Calculated properties

Crystal & Space group & System & Method & Result \\
\hline
Ti$_{8}$CN$_{2}$ & C2/m & - & r²SCAN & Ti 3d orbital occupancy per atom 2.8; occupied Ti 3d band centre relative to E$_{F}$ -1.66 eV; C 2p orbital occupancy per atom 3.4; occupied C 2p band centre relative to E$_{F}$ -3.44 eV; N 2p orbital occupancy per atom 4.2; occupied N 2p band centre relative to E$_{F}$ -5.29 eV \\
MgRhGe & I4/mmm & - & r²SCAN & reflectance at a wavelength of 450 nm 49 %; reflectance at a wavelength of 550 nm 44 %; reflectance at a wavelength of 633 nm 51 %; reflectance at a wavelength of 650 nm 51 % \\
Ba2CuWO6 & I4/mmm & - & r²SCAN & Cu-projected spin moment magnitude from a calculation with spin-orbit coupling 0.68 Bohr magnetons \\
SrPtWO$_{6}$ & P312 & - & r²SCAN & Pt 5d orbital occupancy per atom 7.6; occupied Pt 5d band center relative to the valence band maximum -3.58 eV; W 5d orbital occupancy per atom 3.0; occupied W 5d band center relative to the valence band maximum -5.13 eV; O 2p orbital occupancy per atom 4.9; occupied O 2p band center relative to the valence band maximum -3.46 eV \\
TlIn2TiI6 & P1 & - & r²SCAN+U+rVV10 shifted to the HSE06 gap & static refractive index n(0) 2.38; optical permittivity ε$_{opt}$ 5.67; RI at 589 nm 2.61; static electronic birefringence 0.166; optical anisotropy Δn (589 nm) 0.201; threshold energy for direct absorption of 1 per micrometer 1.89 eV \\
Sc$_{4}$GeAsS$_{2}$ & P2/m & - & r²SCAN & DOS at the Fermi level 0.23 per eV per atom \\
cobalt antimony sulfide (CoSbS) & P2$_{1}$3 & 121Sb Mössbauer spectrum & r²SCAN & δ$_{IS}$ (Sb, rel. to InSb) -0.96 mm/s; Mössbauer quadrupole coupling of antimony -18.10 mm/s; electric field gradient V$_{zz}$ at Sb 41.3 ×10²¹ V/m²; quadrupole asymmetry parameter for antimony 0.00 \\
CoRu7 & P-6m2 & - & r²SCAN & volume 13 Å³/atom \\